First-principles data

compound  space group  method  result
Ti₂PdAl  P4/mmm  r²SCAN  N_3d(E_F) of Ti in states/(eV·Ti atom) 0.76; N_4d(E_F) of Pd in states/(eV·Pd atom) 0.22; N_3p(E_F) of Al in states/(eV·Al atom) 0.26
Ba8PtAs2  C2/m  r²SCAN  N_5d(E_F) of Ba in states/(eV·Ba atom) 0.69; N_5d(E_F) of Pt in states/(eV·Pt atom) 0.041; N_4s(E_F) of As in states/(eV·As atom) 0.016; N_4p(E_F) of As in states/(eV·As atom) 0.21
Sn₈Sb₃  R3̄m  r²SCAN+rVV10  N_5s(E_F) of Sn in states/(eV·Sn atom) 0.078; N_5p(E_F) of Sn in states/(eV·Sn atom) 0.39; N_5s(E_F) of Sb in states/(eV·Sb atom) 0.037; N_5p(E_F) of Sb in states/(eV·Sb atom) 0.38
La₆Ge₂PSe₃  C2/m  r²SCAN+rVV10  N_5d(E_F) of La in states/(eV·La atom) 0.31; N_4f(E_F) of La in states/(eV·La atom) 0.042; N_4s(E_F) of Ge in states/(eV·Ge atom) 0.001; N_4p(E_F) of Ge in states/(eV·Ge atom) 0.12; N_3p(E_F) of P in states/(eV·P atom) 0.041; N_4p(E_F) of Se in states/(eV·Se atom) 0.040